DFT results

- Zr10Ba2Sb2N5 (No. 119): DFT (r2SCAN) mass density 6.42 g/cm^3, E_hull (compound itself excluded from the hull) 69 meV per atom, cohesive energy per atom 6.05 eV/atom, electronic density of states at the Fermi level N(E_F) 0.45 per eV per atom
- Re2AlGe (P4mm): DFT (r2SCAN) shear modulus G 159 GPa, Young's modulus 393 GPa